Computed values

| formula | space group | theory | hole mass along an axis tilted 6° from [10−1] [m0] | m$_h$* along b [m0] | effective hole mass along a direction tilted 30° from the normal to the a–b plane [m0] |
|---|---|---|---|---|---|
| monoclinic indium aluminum chloride InAl$_2$Cl$_8$ | C2/m, #12 | r2SCAN+rVV10 | 9.3 | 11 | 41 |